DFT (r2SCAN) run on Fe3VSi2 (11-2) (space group C2/m, No. 12) finished: work function φ = 4.67 eV
DFT (r2SCAN) run on BaHg2Sn2 (space group C2/m), (20-1) surface finished: work function φ = 3.29 eV
DFT (r2SCAN) run on Fe5C2 (space group C2/c), (100) surface finished: work function φ = 4.22 eV
DFT (r2SCAN) run on Sc2SbS (space group P63/mmc), (10-10) surface finished: work function φ = 4.05 eV
DFT (r2SCAN) run on Hf6O (0001) (space group R-3, No. 148) finished: work function φ = 4.19 eV
DFT (r2SCAN) run on In3Zr10Sb3 (10-12) (space group P-62m, No. 189) finished: work function φ = 3.97 eV
DFT (r2SCAN) run on Fe13Ge2 (space group P-1), (131) surface finished: work function φ = 4.71 eV
DFT (r2SCAN) run on Hf2Ni2Si3 (space group C2/m), (010) surface, no spin finished: work function φ = 4.45 eV